Simulation summary

We ran r2SCAN on sodium molybdate (Na₂MoO₄) (space group Fd-3m, No. 227) and found that its net magnetic moment is 0.00 μB/atom.
When the (010) Ag₂GeS₃ surface (space group Cmc2₁, No. 36) (slab: large) is calculated with the study of adsorption in HSE06 (starting from r²SCAN+rVV10's structures), the adsorption energy of H by HSE06 is 0.33 eV.
When the (11-1) surface of Sc5Te8 (space group C2/m) is calculated with r2SCAN, the surface energy is 0.35 J/m2.
When the (021) intermetallic TiPdCu₂ surface (space group Pmmn, No. 59) is calculated with r2SCAN, the surface energy is 1.68 J/m2.